BaCu2HfS4 (I222), +1.2% uniaxial strain along [100]
functional: r2SCAN
volume per atom: 24 Å³ per atom

TlNiCoMn (F-43m, cubic)
functional: LDA
magnetic moment per atom: 1.2 Bohr magnetons per atom